formula	space group	case	method	result
WMoGe4	-	(110) film, about 9 Å thick, with Ti for the outermost Mo	DFT (PBEsol)	D(E) averaged from about 0.2 eV below to about 0.2 eV above E_F 0.769 states/eV per atom
Fe3Co2Pt3Ni4	Pm, no. 6	neutral nickel vacancy (V_Ni) (next to 3 Co, 4 Fe, 3 Ni and 2 Pt), 24-atom supercell	DFT (PBEsol)	mean radial shift ⟨Δr⟩ of the defect's first neighbours (negative if inward) -0.016 Å; maximum displacement of a host atom from its unrelaxed position 0.046 Å
Fe4CoAl5	P4/mmm, no. 123	-	SOGGA	D(E) averaged from about 0.4 eV below to about 0.4 eV above E_F 0.991 states/eV per atom; electron spin polarization in an energy window around E_F -56.26 %; largest atomic spin magnetic moment 0.764 Bohr magnetons
ZrNi8	I4/mmm, no. 139	-	EAM (force field)	incompressibility 168 GPa
BaCa3Ge2	Pmc21, no. 26	(110) slab, 8.6 Å thick film	r2SCAN meta-GGA	specific surface energy 0.7 J/m2
body-centered tetragonal In	-	substitutional vanadium dopant, 1 out of 32	r2SCAN meta-GGA	D(E) averaged from about 0.4 eV below to about 0.4 eV above E_F 0.450 states/eV per atom; electron spin polarization in an energy window around E_F 7.38 %; total magnetization of the cell 3.198 Bohr magnetons; largest atomic spin magnetic moment 3.163 Bohr magnetons
CuAl2-type Fe2B	-	carbon on the boron site (C_B), 1 out of 8	mBEEF	D(E) averaged from about 0.4 eV below to about 0.4 eV above E_F 0.471 states/eV per atom; electron spin polarization in an energy window around E_F -43.70 %; total magnetization of the cell 36.67 Bohr magnetons; largest atomic spin magnetic moment 2.453 Bohr magnetons
Cs2AgInCl6	I4/mmm, no. 139	selenium on the chlorine site (Se_Cl), 1 out of 18	r2SCAN meta-GGA	substitutional energy 2.9 eV